Simulation summary

RPBE//rev-vdW-DF2 run on reaction Rh(CH2CHCHCH2)(Cp)* → Rh(cyclo[CCHCHCHCH])(CH2CHCHCH2)* + H* on Rh(111) precovered with 10.2 O per nm², in-plane cell area 1.57 nm² (remark: an adsorbate's ring lies on the surface, and has nearly left its metal; only an estimate, as no saddle converged; the reactant is unbound in this method, so this means little) finished: activation energy (E_a) relative to the adsorbed reactant state = 0.81 eV
optB88-vdW//rev-vdW-DF2 run on the reaction Si2Cl6* → SiCl2SiCl3* + Cl* on Si-terminated Mo3Si(110) precovered with 5.2 I per nm², 1.35 nm² cell (remark: the same calculation in rev-vdW-DF2 missed its lab check on clean surfaces' barriers; a lower path may have been missed; only an estimate, as no saddle converged) finished: activation energy (E_a) relative to the adsorbed reactant state = 1.04 eV, apparent activation barrier, referenced to the gas-phase reactant = 0.22 eV